Computed values

Calculations on Li2MgI4 (P-42m) with PET-OMAD-S (machine-learned potential) (remark: without LO-TO splitting) yield a highest Γ-point phonon frequency of 305 cm-1.